Simulation summary

DFT (PBE) predicts that TiVCo2 [Pmm2] (+1.2% biaxial strain in the (001) plane) has a distance from Ti to its farthest first-shell neighbor of 3.182 angstrom and an out-of-plane strain normal to (001) of -1.339 %.